First-principles data

Ag2Sn (space group P-62m), Cd substituting for Ag (13-fold site), 1 in 18
functional: DFT (r2SCAN)
length of lattice vector a: 8.154 angstrom
c: 3.162 angstrom
average distance from the dopant site to its 13 nearest neighbors: 3.150 angstrom
ΔV_atom/V_atom: 1.226 %